{"formula": "MgPtCl4", "sg": "Cmmm", "xc": "HSE06 hybrid DFT", "calculated least direct gap [eV]": 2.95}